First-principles data

| Crystal | Case | Method | Shortest bond length from Pb to ammonia [Å] | Longest bond length from Pb to ammonia [Å] |
|---|---|---|---|---|
| aqueous species Pb(NH₃)₆²⁺ | distorted pentagonal pyramidal, singlet | B3LYP-D4/C-PCM with no outer waters | 2.477 | 2.784 |